First-principles data

the reaction Sc(N(CH3)2)* → Sc(CH3NCH2)* + H* on Al/Sc-terminated Al3Sc(111) was studied in optB88-vdW//rev-vdW-DF2 (remark: this method puts whole depositions too far uphill), where its reaction energy with each species adsorbed separately equals 0.01 eV. gaseous CFCl⁻ (doublet, anion of: chlorofluoromethylene) was studied in ωB97X-D3(BJ), where its ZPE equals 0.103 eV. Within transition-state theory on ωB97M-V//r2SCAN+rVV10, the reaction [C5H9O2]* + MoO2Cl2 → Cl* + [C5H9O2]MoO2Cl at a full inhibitor layer of pivalic acid (bound by tBuCOOH + OH* → C5H9O2* + H2O; 2.8 per nm²), less one molecule per cell, on amorphous SiO2 with 4.1 OH per nm² (1.45 nm² cell, gas at 10 Pa) (remark: not checked against measurements; one patch of a glass that a learned potential made; the slab has a lower form; with estimated vibrations) is found to have a log10 of the site-normalized net reaction rate in s⁻¹ at 250 °C, with competing channels neglected of -10.8, a log10 of the site-normalized net reaction rate in s⁻¹ at 400 °C, with competing channels neglected of -8.6 and a log10 of the site-normalized net reaction rate in s⁻¹ at 550 °C, with competing channels neglected of -7.2. a tetragonal KNbO$_{3}$(001) thin film (space group P4mm) with iridium (001) top and bottom electrodes shorted together (17 cation planes thick, ending in KO, fcc Ir strained to fit the film, abrupt single-domain model) was studied in HSE06 band edges on the r2SCAN+rVV10 line-up (remark: this method missed its lab check; carriers spilled into the film in r2SCAN+rVV10, so barriers and fields reflect a pinned band edge, not the interface), where its E$_{C}$ − E$_{F}$ at the interface that the polarisation points away from equals 0.76 eV, its electron barrier height for polarization directed toward the interface equals 0.20 eV, its p-type Schottky barrier with polarisation pointing away from the interface equals 2.15 eV and its p-type Schottky barrier with polarisation pointing towards the interface equals 2.71 eV. The V$_{Zn}$-Al$_{Zn}$ complex in wurtzite zinc monoxide (charge +1, spin 1, about Cs symmetry, nucleus: Zn with 4 O at 1.94 to 2.00 Å, 2.0 Å from the atom with the most spin, mean of 2 alike, the higher in isotropic coupling's size of 2 such) was studied in DD-PBE0 on HSE06 geometries (remark: the isotropic part lacks core polarization), where its a$_{iso}$(⁶⁷Zn) equals -10.1 MHz and its b(⁶⁷Zn) (hyperfine convention A∥ = a + 2b) equals -1.04 MHz. Within B3LYP-D4/C-PCM, the third intermediate in the aqueous cleavage of the Si-Si bond of Si(SiH3)2(OH)-SiH3 (a cluster model of silicon) by water (4 further explicit waters, in pure water, associative path; at this point: with the bond broken and a new group on the center) is found to have a Si-Si bond distance (bond to the leaving group) of 4.015 angstrom. An O atom (bonded to 1 In, 1 Ga and 1 Zn; to 1 In, 1 Ga and 2 Zn without the defect; 2.83 Å from the defect) at an O vacancy holding one H (charge +1; as H on metal; the missing O was bonded to 1 In and 2 Zn; nearest metals Zn at 1.5 Å, Zn at 1.6 Å, In at 2.5 Å, Ga at 2.9 Å and Zn at 3.4 Å) in low-density a-InGaZnO$_{4}$ (ρ = 5.53 g/cm³) was studied in r2SCAN meta-GGA (remark: such values missed their lab check; a learned potential made the glass; the sign means little, as η is near 1), where its ¹⁷O NMR quadrupolar coupling parameter C_Q equals 3.26 MHz and its quadrupolar asymmetry equals 0.96. Within HSE06 (partly with r2SCAN force constants) + T-matrix, interstitial H in wurtzite BeO [P63mc] (charge +1) (remark: not checked against measurements; the defect's scattering is probably a little low; a weak resonance can come from the cell's size; rough, as an atom is too loosely held to be harmonic) is found to have a phonon-scattering resonance frequency f$_{res}$ of 4.4 THz. A surface Hf atom (bonded to 6 O, and to O of the adsorbate; 1.5 Å below the adsorbate-free surface's top heavy atom) beside intact adsorbed Hf(MeCp)2Me(OMe) on hydroxylated monoclinic HfO2(-111), with 2.3 terminal OH and 2.3 bridging OH per nm² (coverage 0.76 per nm²) was studied in r2SCAN+rVV10, where its Hf-O bond length (min) equals 2.06 angstrom, its largest bond length d(Hf–O) equals 2.24 angstrom and its r(Hf_surf–O_ads) equals 2.14 angstrom. An O atom (bonded to 1 Ga and 2 Zn; 3.19 Å from the defect) at an O vacancy (charge +2; the missing O was bonded to 1 Ga and 2 Zn; nearest metals Zn at 2.5 Å, Zn at 2.5 Å, Ga at 2.9 Å, Ga at 3.1 Å and Ga at 3.4 Å) in amorphous oxide of Ga and Zn in the atomic ratio 1:2 was studied in LAK on r2SCAN geometries (remark: such values missed their lab check; a learned potential made the glass; includes a lasting rearrangement of the glass), where its ¹⁷O NMR quadrupolar coupling parameter C_Q equals 4.39 MHz. Within ωB97M-V/C-PCM//B3LYP-D4, the aqueous cleavage of the Si-N bond of Si(NH2)3-NHSiF3 (a cluster model of silicon nitride) by H3PO4 (3 further explicit waters, etchant at 1 mol/L, associative path) (remark: this method missed its lab check) is found to have a Gibbs free energy of the reactant complex relative to the separated reactants at 25 °C of 1.8 kJ mol⁻¹, a first transition-state free energy referenced to the reactants at infinite separation (silicon–oxygen bond formation, 25 °C) of 34.5 kJ mol⁻¹, a Gibbs free energy of the first intermediate (adduct) relative to the separated reactants at 25 °C of 34.6 kJ mol⁻¹, a ΔG(separated reactants → TS2) at 25 °C with 3 H transfers in TS2 of 36.3 kJ mol⁻¹, a Gibbs free energy of the second intermediate (adduct) relative to the separated reactants at 25 °C of -34.6 kJ mol⁻¹ and a free energy of the H-transfer transition state TS3 relative to the isolated reactants at 25 °C of 43.7 kJ mol⁻¹. The ligand transfer F* + SnCl4 → Cl* + SnFCl3, which hands Cl to a top Al atom (originally bonded to 2 O and 2 F) on amorphous Al$_{2}$O$_{3}$ with 7.2×10¹⁴ F atoms/cm² (1.11 nm² surface cell) was studied in RPBE//r2SCAN+rVV10 (remark: r2SCAN+rVV10 missed its lab check on barriers; a higher saddle may lie on the way; a lower path may exist; one patch of a glass that a learned potential made; the surface is metastable, as it has a lower form), where its energy barrier from the adsorbed state equals 0.25 eV, its relative energy of the transition state, with the separated reactants as zero equals 0.97 eV, its E$_{TS}$ − E$_{products}$(ads) equals 0.49 eV and its overall barrier including desorption (largest rise from any state to a later one) equals 0.97 eV. Within DD-PBE0 on HSE06 geometries, interstitial N in beta-Ga2O3 [C2/m] (charge 0, spin 1/2, about C1 symmetry) is found to have a net spin magnetization summed over all Ga sites of 0.02 electrons, a net spin magnetization summed over all N sites of 0.67 electrons and a net spin magnetization summed over all O sites of 0.30 electrons. Within r2SCAN+rVV10, one silver atom on an unsupported 1T-phase SnS$_{2}$ monolayer with one sulfur vacancy on the upper side (relaxed adsorption geometry, approach from above) is found to have a net atomic charge of Ag from Bader analysis of 0.01 e, a Hirshfeld magnetic moment of Ag of 0.04 μB, a total spin moment of the cell of 1 μB and a shortest silver–tin distance of 2.80 angstrom. Within r2SCAN+rVV10, a tetragonal PbTiO$_{3}$(001) thin film (space group P4mm) with platinum (001) top and bottom electrodes shorted together (17 cation planes thick, ending in PbO, fcc Pt strained to fit the film, abrupt single-domain model, with Ca in place of all the outermost cations at its top interface, polarized toward the top interface, planes counted from the interface that the polarization points away from) (remark: not checked against measurements) is found to have a cation–anion polar displacement along the film normal in cation plane 7 of 0.25 angstrom, a cation–anion polar displacement along the film normal in cation plane 8 of 0.21 angstrom, a cation–anion polar displacement along the film normal in cation plane 9 of 0.25 angstrom, a cation–anion polar displacement along the film normal in cation plane 10 of 0.21 angstrom, a cation–anion polar displacement along the film normal in cation plane 11 of 0.25 angstrom and a cation–anion polar displacement along the film normal in cation plane 12 of 0.21 angstrom. Within r2SCAN+rVV10, polar orthorhombic (Pca21) HfO2 with Ce on 6.25% of the cation sites ((001) film at +1% biaxial strain, one quasi-random Hf30Ce2O64 cell, single domain, axis 1 the long one and 3 along the polarization as counted from fluorite) (remark: not checked against measurements) is found to have a stiffness coefficient C44 of 93 GPa, a stiffness coefficient C55 of 85 GPa and a stiffness coefficient C66 of 123 GPa. Within HSE06-D3(BJ)//r2SCAN+rVV10, a neutral Si atom on Ga's site in clean GaAs(001)-β2(2×4) (2.55 nm² surface cell) (remark: r2SCAN+rVV10 missed its lab check; the reference has a trapped carrier, so it depends on that one's depth) is found to have a segregation energy from the sixth atomic layer to the second atomic layer (a fourfold site) (negative if favourable) of -0.32 eV and a segregation energy from the sixth atomic layer to the second atomic layer (a threefold site) (negative if favourable) of -0.21 eV. The etch step Cl2(g) → Cl (held as an anion, near the surface but with no covalent bond to it) + Cl (on its neighbour Si and a further Si), with the surface's Si-Si parted (the first reaction of Cl2 near the Si-Si back bond of (*Si)3SiCl) on Si(111) covered by 1 ML Cl (one per top Si atom) (1.15 nm² surface cell) was studied in HSE06-D3(BJ)//r2SCAN+rVV10 (remark: not checked against measurements), where its adsorption energy of the reactant in the initial state, negative when bound equals -0.16 eV and its ΔE$_{rxn}$ (separated reactants → product) equals 1.49 eV. SiMe3(NMe2) adsorbed on β-Si3N4(0001) with 6.0 F and 6.0 NH per nm² (coverage 0.67 per nm², intact) was studied in rev-vdW-DF2//r2SCAN+rVV10 (remark: not checked against measurements), where its E$_{ad}$ (negative values indicate attraction to the surface) equals -0.44 eV. Within r2SCAN meta-GGA, diffusion of the Si self-interstitial in bulk CoSi2 (remark: this method missed its lab check; the defect's lowest form includes an antisite, and might come apart) is found to have a migration energy of 3.03 eV. The anti-phase boundary on the (112) plane in BN (boron nitride) [F$\bar{4}$3m, cubic] (per-boundary average, two distinct boundaries) was studied in r2SCAN meta-GGA (remark: not checked against measurements; the two boundaries charge each other, so it depends on their spacing), where its planar fault energy equals 7831 mJ/m². Within optB88-vdW//rev-vdW-DF2, AlCl/RhAl(110), Al/Rh-terminated surface (surface cell area 1.01 nm²) (remark: not checked against measurements; the surface itself rearranges) is found to have an adsorption energy per adsorbate averaged over the adlayer, 9.9 per square nanometre, negative if bound of -2.45 eV and an adsorption energy per adsorbate averaged over the adlayer, 10.9 per square nanometre, negative if bound of -2.20 eV. OH adsorbed on the clean Ir(111) surface (adsorbed without dissociation, 0.98/nm²) was studied in r2SCAN+rVV10, where its total Bader charge summed over the adsorbate atoms, net of nuclear charge equals -0.42 e, its change in work function on adsorption (ΔΦ) equals -0.21 eV and its magnitude of the net Hirshfeld spin moment on the adsorbate equals 0.00 μB. single Pt atom on freestanding pristine monolayer InSe was studied in r2SCAN+rVV10 (remark: this method missed its lab check), where its −ΔE$_{ads}$ at the most stable site, relative to the free atom equals 5.64 eV, its transition-state energy for penetration relative to the free atom equals -3.59 eV, its E$_{f}$ at the lowest-energy site (μ_Pt = bulk Pt) equals 0.47 eV and its energy at the through-sheet saddle point with respect to bulk platinum equals 2.52 eV.